Simulation summary

At the HISS level, monoclinic Au8 Ba1 Ca1 Sr2 (space group C2/m) shows a calculated band gap of 0.0 eV.
According to HSE06, trigonal Ca1 Cl6 Sb1 Tl1 (space group P312) has a calculated band gap of 3.9 eV.
At the optB88-vdW level, monoclinic Ag3 As11 (space group Cm) ((001) in-plane biaxial strain of +2%, no out-of-plane cell relaxation) shows a calculated band gap of 0.4 eV.
According to rMS-RPBEl, Ag2ZnGeSe4 (space group I-4) has a calculated band gap of 0.4 eV.
At the B1WC level, 4H-ZnS (space group P63mc) (+2.4% uniaxial strain along [11-20], other dimensions held) shows a calculated band gap of 3.1 eV. In the lab, unstrained ZnS (4H, P63mc) shows a band gap of 3.85 eV.
According to evGW0@r²SCAN, trigonal Br1 H3 Sr2 (space group P3̄m1) has a calculated band gap of 4.2 eV.
At the r²SCAN0 level, FrCs2I2Br (space group Cm) shows a calculated band gap of 5.7 eV.
According to HSE06, LaFeGe3 (space group I4mm) (-2.25% biaxial strain in the (001) plane) has a calculated band gap of 0.0 eV.
According to r²SCAN+rVV10, Ir4Ni (space group R-3m) has a calculated band gap of 0.0 eV.
According to HSE06+D3(BJ), orthorhombic Cl4 S1 Sc4 Se3 (space group Fmm2) (+1% (001) biaxial strain) has a calculated band gap of 2.4 eV.
At the rVV10 level, monoclinic Se6 Sn2 Ti1 (space group C2/m) (-3% (001) biaxial strain) shows a calculated band gap of 0.0 eV.
According to N12-SX, Zn5HgO6 (space group C2/m) has a calculated band gap of 1.0 eV.
At the HSE06 level, rhombohedral Ba3 La4 O9 (space group R32) shows a calculated band gap of 4.4 eV.
At the HSE06 level, rhombohedral Al2 Ga1 In2 N5 (space group R3m) (under uniaxial strain of +1% in the [11̄00] direction) shows a calculated band gap of 1.9 eV.
At the WC level, orthorhombic Au5 Pd1 (space group Cmmm) shows a calculated band gap of 0.0 eV.
At the mTASK level, monoclinic Br1 Cl2 Tl1 (space group Cm) (pressure: 4.5 GPa) shows a calculated band gap of 2.7 eV.